HSE run on magnesium zinc telluride Mg2ZnTe3 in Cc finished: high-frequency dielectric constant = 5.67, refr. index = 2.38, n_max − n_min = 0.008, reflectance R (hν < Eg) = 0.167, electronic polarizability = 27.5 Å³ per formula unit
HSE run on bismuth gallium aluminum sulfide BiGaAl2S6 in C2/c finished: high-frequency dielectric constant = 5.31, refr. index = 2.30, n_max − n_min = 0.367, reflectance R (hν < Eg) = 0.156, electronic polarizability = 34.3 Å³ per formula unit
r2SCAN+U and HSE06 run on calcium vanadium fluoride CaVF6 in P-1 finished: high-frequency dielectric constant = 2.16, ionic part of the relative permittivity = 4.09, refr. index = 1.47, n_max − n_min = 0.013, reflectance R (hν < Eg) = 0.036, electronic polarizability = 8.01 Å³ per formula unit
HSE run on barium palladium tin oxide Ba3PdSn2O9 in P-3m1 finished: high-frequency dielectric constant = 5.65, refr. index = 2.38, n_max − n_min = 0.028, reflectance R (hν < Eg) = 0.166, electronic polarizability = 29.9 Å³ per formula unit
HSE run on ZrFeIrAl in F-43m finished: high-frequency dielectric constant = 19.4, refr. index = 4.40, n_max − n_min = 0.000, reflectance R (hν < Eg) = 0.396, electronic polarizability = 12.1 Å³ per formula unit
r²SCAN run on Ag3CrO4F in P-43m finished: high-frequency dielectric constant = 5.50, ionic part of the relative permittivity = 5.28, refr. index = 2.35, n_max − n_min = 0.000, reflectance R (hν < Eg) = 0.162, electronic polarizability = 18.3 Å³ per formula unit
HSE run on half-Heusler NbIrGe finished: high-frequency dielectric constant = 17.2, refr. index = 4.14, n_max − n_min = 0.000, reflectance R (hν < Eg) = 0.374, electronic polarizability = 10.8 Å³ per formula unit
HSE run on ZnTiAs2O6 in Cm finished: high-frequency dielectric constant = 3.93, refr. index = 1.98, n_max − n_min = 0.195, reflectance R (hν < Eg) = 0.109, electronic polarizability = 16.1 Å³ per formula unit